When triclinic Ag8InTe6 [P1] (intermediate pair) is calculated with HISS (remark: doubtful: it includes the strain energy of another functional's geometry), the pair interaction energy (negative = attractive) is -1.000 eV.

When a neutral missing cobalt atom (site 1 of 2) in tetragonal NiCo2Ir [I-4m2] (32-atom supercell, elemental reference states) is calculated with PBEsol, the defect formation enthalpy ΔHf is 1.88 eV.

When orthorhombic Ga6NiCo5(010) [Cmmm] (6.0 Å thick) is calculated with HSE06, the mean density of states in a window of roughly ±0.2 eV centred on EF is 0.281 states/eV per atom, the spin polarization ratio near the Fermi energy is 8.18 % and the maximum spin magnetic moment on a single atom is 1.743 Bohr magnetons.

We ran SCAN+rVV10 on the (110) surface of Ti3Al7 [C2/m] (15.0 Å film) (remark: doubtful: it includes the strain energy of another functional's geometry) and found that its surface energy γ is 1.99 J m-2.